The band of the O-H stretch of hydrogen-bonded OH bonded to Si (2 modes per cell) at the reacting site before the step O-H* + SiMe3(NMe2) → O-SiMe3* + HNMe2 on β-Si3N4(0001) with 6.0 OH/nm² and 6.0 NH/nm² (cell covering 1.5 square nanometres) was studied in PBEsol (remark: not checked against measurements), where its absolute IR intensity A per cell (E-field perpendicular to the surface) equals 33 km/mol.

The band of the bend of SiH bonded to three Si (2 modes per cell) at the reacting site after the step SnH4(g) → SnH3* + H* (at neighbouring atoms of two dimers in one row (bare Si and bare Ge)) on clean Si(001)-2×1 (2.4 nm² cell) was studied in PBEsol (remark: not checked against measurements; the product may have lower forms; rough, from few k-points), where its infrared band strength per cell, summed over the two in-plane axes equals 790 km/mol.

Within PBEsol, the band of the O-H stretch of OH bonded to Ga (mixed with the O-H stretch of OH bonded to In and Zr; one mode per cell) at the reacting site after the step O-ZrCl3* + H2O → O-ZrCl2(OH)* + HCl (earlier: ZrCl4 binds at O-H and loses Cl as HCl) on amorphous InGaZnO4 with 6.9 OH per nm² (1.2 nm² cell) (remark: not checked against measurements; one small patch, and a learned potential made the glass; other bonds also changed, which the equation doesn't show; the product may have lower forms; rough, from few k-points) is found to have an infrared band strength per cell, summed over the two in-plane axes of 3.5 km/mol.

The band of the bend of OH bonded to Si (the lower in wavenumber of 2 such; one mode per cell) at the reacting site after the step O-Ru(EtCp)* + N2H4 → O-Ru(NHNH2)* + EtCpH (earlier: Ru(EtCp)(dmpd) binds at O-H and loses dmpd as Hdmpd; dmpd = 2,4-dimethylpentadienyl) on α-cristobalite SiO2(101) with 4.9 single silanols per nm² (1.6 nm² cell) was studied in rev-vdW-DF2 (remark: not checked against measurements; the product may have lower forms), where its absolute IR intensity A per cell (E-field perpendicular to the surface) equals 12 km/mol.

Within r2SCAN+rVV10, the band of the symmetric Mo-N stretch of N bonded to two C and two Mo (mixed with the motion of the slab's own bonds; one mode per cell) at the reacting site after the step SiMe3(NMe2) → SiMe3* + NMe2* on Mo(110) with no preadsorbed species (cell covering 1.1 square nanometres) (remark: not checked against measurements; the product may have lower forms) is found to have an absolute IR intensity A per cell (E-field perpendicular to the surface) of 0.9 km/mol.

Within rev-vdW-DF2, the band of the skeletal bend at Mo bonded to Cl and four O (mixed with the skeletal bend at Hf bonded to seven O; one mode per cell) at the reacting site before the step O-H* + O-MoO2Cl* → (O)2MoO2* + HCl (earlier: MoO2Cl2 binds at O-H and loses Cl as HCl) on hydroxyl-terminated monoclinic HfO2(-111) with 2.3 terminal and 2.3 bridged OH per nm² (cell covering 1.3 square nanometres) (remark: not checked against measurements; other bonds also changed, which the equation doesn't show; less sure, as it couples to atoms that were held) is found to have an absolute IR intensity A per cell (E-field perpendicular to the surface) of 0.2 km/mol.

Within PBEsol, the band of the skeletal bend at C bonded to three C and Ru (the higher in wavenumber of 2 such; one mode per cell) at the reacting site after the step Ru(dmbd)(CO)3 → Ru(dmbd)(CO)2* + CO (dmbd = 2,3-dimethylbutadiene) on hydroxylated α-Al2O3(0001) slab bearing 15.3 bridging OH per square nanometer of surface (cell covering 1.4 square nanometres) (remark: not checked against measurements; the product may have lower forms) is found to have an absolute IR intensity A per cell (E-field perpendicular to the surface) of 0.2 km/mol.

The band of the W-F stretch of F bonded to W (one mode per cell) at the reacting site before the step WF5* → WF4* + F* (earlier: WF6 dissociates at its bond to F) on Ru(0001) with no preadsorbed species (cell covering 1.0 square nanometres) was studied in rev-vdW-DF2 (remark: not checked against measurements), where its absolute IR intensity A per cell (E-field perpendicular to the surface) equals 49 km/mol.